Calculations on K₄AgAuP₂ [No. 12] with PBE+D3(BJ) yield a θD from the mean sound velocity of 213.7 K.
Calculations on Ga3AlN3P [Cm] with PBEsol yield a θD from the mean sound velocity of 570.3 K.